First-principles data

We ran rVV10 on InBiSb2Se6 (R3m) (remark: doubtful: the gap is so narrow that the bands may be inverted) and found that its effective mass of electrons is 0.23 m₀.
We ran PBEsol+D3(BJ) on Ga2InPSb2 (P3m1) (on the lattice of InGa2PAs2) and found that its density of states N(E) averaged over approximately E_F ± 0.2 eV is 0.114 states/eV per atom.